With DFT-LDA, we obtain for anatase TiO2 with 2 La for Ti and 1 W for Ti in 8 formula units (lowest arrangement found, stress-free, space group P1, the ideal anatase cell's axes a ≤ b, single domain at 0 K and fixed strain) (remark: the same calculation in r2SCAN+rVV10 missed its lab check; the anatase cell is probably only metastable; the anatase cell is partly reconstructed) an a-axis large-signal dielectric constant κ for a ±1 MV/cm field swing of 38.4, an induced polarization along the a axis at 1 MV/cm for the stiffer field polarity of 3.15 μC cm⁻², an energy storage density (ESD) at 1 MV/cm in the stiffer of the ±a directions of 1.51 J/cm³, a P(1 MV/cm) − P(0) along a in the softer sense of 3.48 μC cm⁻² and an energy-storage density W at E = 1 MV/cm (E ∥ a, softer sense) of 1.73 J/cm³.

With a collision-limit estimate on ωB97M-V//PBE0-D3(BJ), we obtain for the gas-phase reaction InMe2Br → InMe2 + Br (remark: not checked against measurements) an upper limit of log10 k∞ (k∞ in s⁻¹) at 200 °C of -23.3, an upper limit of log10 k∞ (k∞ in s⁻¹) at 300 °C of -16.3 and an upper limit of log10 k∞ (k∞ in s⁻¹) at 400 °C of -11.4.

With rev-vdW-DF2//r2SCAN+rVV10, we obtain for the reaction MoO2Cl* + H2 → MoHO2* + HCl on amorphous MoO3 with 4.1 OH per nm² (a model of molybdenum's native oxide), carrying the product of O-H* + MoO2Cl2 → O-MoO2Cl* + HCl (1.46 nm² periodic slab model) (remark: not checked against measurements; one patch of a glass that a learned potential made; the precursor's own reaction is doubtful) an E(adsorbed products) − E(separated reactants) of 0.95 eV, a reaction energy between isolated reactants and isolated products of 1.23 eV, a ΔE_r for non-interacting reactants going to non-interacting products, with the surface annealed of 1.09 eV and a desorption energy of the gaseous by-product of 0.27 eV.

With CCSD(T)//ωB97X-D3(BJ), we obtain for the gas-phase ion-pair formation e⁻ + SnOBr → SnBr⁺ + O⁻ + e⁻ (remark: not checked against measurements) a thermochemical reaction threshold ΔE(0 K) of 9.03 eV.